DFT results

rhombohedral CaInF₃ (R3m) | r²SCAN | u_rms of Ca along c at 298 K 0.111 Å | rms thermal displacement of Ca atoms normal to the c axis at 298 K 0.098 Å | u_rms of In along c at 298 K 0.117 Å | rms thermal displacement of In atoms normal to the c axis at 298 K 0.147 Å | u_rms of F along c at 298 K 0.137 Å | rms thermal displacement of F atoms normal to the c axis at 298 K 0.149 Å
Zn8Se7S (F-43m) | r²SCAN | explicit (electron-phonon) part of the temperature derivative of the energy gap at 300 K -0.32 meV/K | constant-volume zero-point band-gap renormalisation -68 meV | electron-phonon renormalization of the band gap at 300 K (fixed lattice) -138 meV
monoclinic BaAs₂O₆ (C2/c), at 600 K | r²SCAN | median group velocity of heat-carrying phonons along the direction of highest thermal conductivity 2.0 km/s | τ_median of heat carriers along the axis of largest κ 3.3 ps
hexagonal TaRu₃ (P-6m2), Ru 3d level, reference: ruthenium, in space group 194 | r²SCAN | binding energy relative to the Fermi level 279.88 eV | BE shift -0.12 eV | initial-state contribution to the binding energy shift -0.10 eV | final-state contribution to the core-level shift -0.02 eV
tetragonal Ba₂ZnN₂ (I4/mmm) | r²SCAN+SOC (remark: The undoped crystal's own electrons and holes change the coefficient by 10 μV/K or more up to 10¹⁸ per cm³ at 600 K and up to 10¹⁹ at 900 K, and the second set's often at heavier doping and lower temperature too. Those values, of which some even have their sign reversed, hang on the gap, and on giving electrons and holes the same relaxation time. r2SCAN usually makes a gap too narrow. HSE06 gives these bands a gap of 1.21 eV) | 600 K intrinsic carrier concentration 2.1e+17 cm⁻³ | 900 K intrinsic carrier concentration 4e+18 cm⁻³
orthorhombic SrZnOS (Cmc2₁) | r²SCAN (remark: signs depend on the cell's orientation) | electronic term of the EO tensor element r33 -0.56 pm/V | electronic term of the EO tensor element r23 0.07 pm/V | electronic term of the EO tensor element r51 0.20 pm/V | electronic term of the EO tensor element r13 0.17 pm/V | electronic term of the EO tensor element r42 0.07 pm/V
TlSCN (Pbcm) | r²SCAN | high-frequency relative permittivity 4.43 | ionic dielectric constant 17.3 | refractive index 2.10 | birefringence δ 0.245 | optical reflectivity at photon energies below Eg 0.127 | electronic polarizability αe 11.1 Å³ per formula unit
Y4AsPSe2 (P2/m) | r²SCAN | plasma energy ħω_p 4.5 eV | root-mean-square Fermi velocity 0.73 ×10⁶ m/s | ħω_ln 18 meV | α²F(ω)/ω-weighted RMS phonon energy 20 meV | λ⟨(ħω)²⟩ 120 meV² | energy below which phonons contribute 50% of the EPC constant λ 18 meV
KClO3 phase II (R3m) | r²SCAN | averaged K self-IFC 30 N/m | averaged Cl self-IFC 805 N/m | averaged O self-IFC 267 N/m
orthorhombic BiCdS₂Cl (Pnma) | r²SCAN | high-frequency relative permittivity 7.13 | ionic dielectric constant 20.0 | refractive index 2.67 | birefringence δ 0.389 | optical reflectivity at photon energies below Eg 0.207 | electronic polarizability αe 19.4 Å³ per formula unit
Ca2SnO4 (Imma) | r²SCAN | frequency of the highest polar LO mode 679 cm-1
Ag2Ti4O9 (C2/m) | r²SCAN | ν of the strongest IR band 459 cm-1 | integrated molar absorption coefficient of the strongest IR band 5345 km/mol | IR intensity summed over all modes 20763 km/mol | frequency of the highest polar LO mode 1001 cm-1
monoclinic InAlCrF₆ (C2) | r²SCAN+U and HSE06 | C46 -3.2 GPa
monoclinic ScV₃O₉ (C2/c), conduction-band electrons | r²SCAN+SOC | S (600 K, doping 1e+18 cm⁻³) -677 μV/K | S (600 K, doping 1e+19 cm⁻³) -479 μV/K | S (600 K, doping 1e+20 cm⁻³) -285 μV/K | S (600 K, doping 1e+21 cm⁻³) -114 μV/K
orthorhombic Ba₃MgGe₂ (Ibam) | r²SCAN | Ba rms displacement from equilibrium along a, ⟨u_a²⟩^(1/2), at 298 K 0.129 Å | rms displacement of Ba along the b axis at 298 K 0.134 Å | u_rms of Ba along c at 298 K 0.135 Å | Mg rms displacement from equilibrium along a, ⟨u_a²⟩^(1/2), at 298 K 0.128 Å | rms displacement of Mg along the b axis at 298 K 0.116 Å | u_rms of Mg along c at 298 K 0.131 Å
rhombohedral Ag₂Mn(BO₃)₂ (R-3) | r²SCAN+U | u_rms of Ag along c at 298 K 0.102 Å | rms thermal displacement of Ag atoms normal to the c axis at 298 K 0.108 Å | u_rms of Mn along c at 298 K 0.075 Å | rms thermal displacement of Mn atoms normal to the c axis at 298 K 0.059 Å | u_rms of B along c at 298 K 0.086 Å | rms thermal displacement of B atoms normal to the c axis at 298 K 0.069 Å
orthorhombic Ba₂GeO₄ (Pnma) | r²SCAN | Ba rms displacement from equilibrium along a, ⟨u_a²⟩^(1/2), at 298 K 0.129 Å | rms displacement of Ba along the b axis at 298 K 0.105 Å | u_rms of Ba along c at 298 K 0.110 Å | Ge rms displacement from equilibrium along a, ⟨u_a²⟩^(1/2), at 298 K 0.095 Å | rms displacement of Ge along the b axis at 298 K 0.090 Å | u_rms of Ge along c at 298 K 0.077 Å
trigonal BaPdMoO₆ (P312), at 300 K | r²SCAN | κL along a in a single 100 nm grain 3.3 W/mK | b-axis lattice thermal conductivity of a single 100 nm grain 3.3 W/mK | intragrain lattice thermal conductivity along c for a grain size of 100 nm 1.7 W/mK
Pt3Bi2S2 (I213), electrons | r²SCAN+SOC (remark: The undoped crystal's own electrons and holes change the coefficient by 10 μV/K or more up to 10²¹ per cm³ at 300 K, up to 10²¹ at 600 K and up to 10²¹ at 900 K, and the second set's often at heavier doping and lower temperature too. Those values hang on the overlap, and on giving electrons and holes the same relaxation time. r2SCAN can close a real gap) | S (900 K, doping 1e+18 cm⁻³) -13 μV/K | S (900 K, doping 1e+19 cm⁻³) -13 μV/K | S (900 K, doping 1e+20 cm⁻³) -13 μV/K | S (900 K, doping 1e+21 cm⁻³) -8 μV/K
monoclinic La₂CoCrO₆ (P2₁/c) | r²SCAN+U | rms vibrational amplitude of lanthanum along a single axis at T = 298 K 0.067 Å | rms vibrational amplitude of cobalt along a single axis at T = 298 K 0.051 Å | rms vibrational amplitude of chromium along a single axis at T = 298 K 0.054 Å | rms vibrational amplitude of oxygen along a single axis at T = 298 K 0.079 Å
Ca3Ga4O9 (Cmm2) | r²SCAN | electron–LO-phonon coupling constant αe 2.04 | polaron binding energy E_pol (electron) 121 meV | polaron-renormalized electron effective mass 0.56 m₀ | hole polaron coupling constant (Froehlich alpha) 7.17 | effective LO phonon energy ħω_LO 58 meV
monoclinic Cd₂Sn₂AsP₃ (C2), at 600 K | r²SCAN+rVV10 | κL along a in a single 100 nm grain 2.5 W/mK | b-axis lattice thermal conductivity of a single 100 nm grain 2.4 W/mK | intragrain lattice thermal conductivity along c for a grain size of 100 nm 2.5 W/mK
scheelite HfGeO₄ | r²SCAN | Fröhlich effective mass for holes 4.0 m₀ | Fröhlich effective mass for electrons 0.91 m₀
Sr2ZnCoO2Se2 (P3m1), at 600 K | r²SCAN | median MFP of heat-carrying phonons 9.6 nm | thermal-conductivity-weighted median phonon group velocity 2.1 km/s | κ-weighted median phonon relaxation time 4.4 ps